Calculated properties

orthorhombic calcium copper oxide CaCu$_3$O$_4$ [Cmmm] / r²SCAN (remark: without LO-TO splitting) / maximum zone-center phonon frequency (no LO-TO splitting) 621 cm^-1
orthorhombic magnesium chromium titanium sulfide MgCrTiS$_4$ [Imma] / r²SCAN (remark: has imaginary modes; without LO-TO splitting) / maximum zone-center phonon frequency (no LO-TO splitting) 386 cm^-1